DFT results

crystal & symmetry & method & result & lab value \\
\hline
SrAg4In8 & I4/mmm & DFT-r2SCAN & electron phonon coupling lambda 0.55; three lowest branches share of lambda 20 %; superconducting temperature 0.83 K; superconducting temperature anisotropic 0.86 K; superconducting temperature by McMillan's formula 0.95 K; superconducting temperature by Allen and Dynes formula 0.98 K & - \\
tetragonal I1 Pd1 Te1 & #131 & DFT-r2SCAN & electron phonon coupling lambda 0.59; three lowest branches share of lambda 20 %; superconducting temperature 1.1 K; superconducting temperature anisotropic 1.4 K; superconducting temperature by McMillan's formula 1.2 K; superconducting temperature by Allen and Dynes formula 1.2 K & - \\
trigonal In1 Sb1 Sn1 & #156 & DFT-r2SCAN & electron phonon coupling lambda 0.65; three lowest branches share of lambda 47 %; superconducting temperature 1.8 K; superconducting temperature anisotropic 1.8 K; superconducting temperature by McMillan's formula 2.0 K; superconducting temperature by Allen and Dynes formula 2.0 K & In1 Sb1 Sn1 (A5, I41/amd): superconducting temperature 2.5 K \\
orthorhombic P2 Sc3 & #62 & DFT-r2SCAN & electron phonon coupling lambda 0.22; three lowest branches share of lambda 10 %; superconducting temperature 0.00 K; superconducting temperature anisotropic 0.00 K; Sommerfeld coefficient with phonon enhancement 7.2 mJ/(K² mol of formula units); states of both spins at Fermi level 0.50 per eV per atom & - \\